First-principles data

[HSE06] HgZn₃STe₃ [Amm2, no. 38]: calculated direct gap E_g,dir = 0.968 eV
[sX-LDA] FrSeO2F [P21/m], (010) surface, 13.2 Å film: calculated bandgap = 4.85 eV
[r²SCAN+SOC] Sn₅Ge₉ [Imm2, no. 44], Sb atom occupying a Sn lattice site (site 3 of 5), substitution level 1/10: density of states within about 0.4 eV of the Fermi energy = 0.175 states/eV per atom
[r2SCAN] ScCuSnSe2Te [Cmcm], Tl substituting for Sn, 1 in 6: substitution energy E_sub = -0.60 eV
[TASK] Sc₂I₃ [C2/m, no. 12], Ti atom occupying a Sc lattice site (4-fold site), doped with 25% titanium: net magnetic moment of the simulation cell (spin only) = 1 μ_B, maximum local spin moment = 1.112 μ_B
[LDA] Ba₂In₅Al₃ [P4̄m2, no. 115]: density of states within about 0.4 eV of the Fermi energy = 0.322 states/eV per atom
[PBEsol] Ti₄Fe [I4/m, no. 87], (100) surface, thickness t = 14.1 Å: work function Φ = 3.76 eV
[HSE06] VPd5As [P4/mmm] (remark: doubtful: the cell isn't fully relaxed): density of states within about 0.4 eV of the Fermi energy = 0.273 states/eV per atom, spin polarisation near the Fermi level = 40.54 %, maximum local spin moment = 2.203 μ_B
[r2SCAN] Sc₂PdAu [P4/mmm, no. 123], (110) surface, thickness t = 9.4 Å (remark: doubtful): density of states within about 0.2 eV of the Fermi energy = 0.789 states/eV per atom
[PET-OMat-S (machine-learned potential)] Pt₂PdTeSe₅ [Cm, no. 8] (remark: doubtful: it includes the strain energy of another functional's geometry): enthalpy of mixing ΔH_mix from the P3̄1m end members Pt₂PdTe₆ and Pt₂PdSe₆ = 5.625 meV atom⁻¹
[PBEsol] RaIrPtSe₆ [P312, no. 149]: density of states within about 0.4 eV of the Fermi energy = 0.745 states/eV per atom
[r²SCAN+SOC] BaCa [R3̄m, no. 166], Sr atom occupying a Ca lattice site, substitution level 1/16: density of states within about 0.4 eV of the Fermi energy = 1.403 states/eV per atom
[rev-vdW-DF2] Ta2CN [Cmc21], (110) surface, 12.4 Å film (remark: doubtful: it includes the strain energy of another functional's geometry): specific surface energy = 3.17 J m-2
[TASK] InGaAl₄P₆ [P1, no. 1]: direction-averaged hole mass m_h (harmonic mean) = 0.352 m_e
[HSE06] Pb₅Sn₂Se₂Te₅ [Cm, no. 8], Li atom occupying a Pb lattice site (site 2 of 5), substitution level 1/15 (remark: doubtful: it includes the strain energy of another functional's geometry): substitution energy E_sub = -0.45 eV
[PBEsol+DMFT] Ca₇CuPt₂O₁₂ [C2, no. 5]: highest long-lived on-site d-electron moment in the paramagnetic (PM) phase = 0.858 μ_B, largest unscreened (instantaneous) d-shell local moment = 0.943 μ_B